DFT results

## Si (111) with a Cu2HgSiSe4 (010) overlayer
r²SCAN+rVV10 with HSE06 band edges results
valence band step from the substrate to the film: -0.832 eV
conduction band step from the substrate to the film: -0.908 eV

## AlGaN (68.75% Al)/AlN heterojunction, (0001) orientation, at the in-plane lattice constant of In0.0625Al0.9375N
HSE06+SOC results
remark: this method failed a lab check: barrier for holes
valence band step from the second layer to the first layer: 0.146 eV

## GaAs (110) with a SnF4 (001) overlayer, fit 2
r²SCAN+rVV10 with HSE06 band edges results
valence band step from the substrate to the film: -5.36 eV
conduction band step from the substrate to the film: -1.12 eV

## cubic VW intermetallic (Pm-3m, No. 221)
r²SCAN results
density ρ: 13.53 g/cc
ΔE vs. competing phases: 3 meV atom⁻¹
atomization energy per atom: 6.40 eV per atom
Fermi-level density of states: 0.86 per eV per atom

## RbBr (100) grown on TbN (100)
r²SCAN+rVV10 results
work of separation W_sep: 0.329 J/m²
shortest film–substrate distance: 3.26 Å
interfacial dipole energy: -1.05 eV

## hexagonal Hf5Si3N (P6_3/mcm, No. 193)
PBEsol results
mean atomic volume: 16 Å³ per atom

## Pb3O4 (110) grown on SrGd2O4 (100)
r²SCAN+rVV10 results
work of separation W_sep: 0.752 J/m²
shortest film–substrate distance: 2.61 Å
interfacial dipole energy: 0.748 eV

## hexagonal Ta3GeC2 (P6_3/mmc, No. 194)
r²SCAN results
density ρ: 13.54 g/cc
ΔE vs. competing phases: 43 meV atom⁻¹
atomization energy per atom: 7.72 eV per atom
Fermi-level density of states: 0.36 per eV per atom

## tetragonal Li2ZnBe3B2O8(102) (P-4, No. 81)
r²SCAN results
surface energy per unit area: 1.2 J/m²

## InAs (111)A with a rhombohedral Ga2O3 (0001) overlayer
r²SCAN+rVV10 with HSE06 band edges results
valence band step from the substrate to the film: -3.36 eV
conduction band step from the substrate to the film: 0.982 eV

## NbS2/1L-PtTe2 contact
r²SCAN+rVV10 results
work of separation without relaxation: 0.406 J/m²
sheet-to-surface distance: 3.08 Å
contact work function: 6.28 eV
shift of the vacuum level caused by the 2D overlayer: -1.43 eV

## P42/mnm TaO2(110) on Fd-3m Ge(100)
r²SCAN+rVV10 results
remark: this method failed a lab check: work of separation
work of separation W_sep: 1.24 J/m²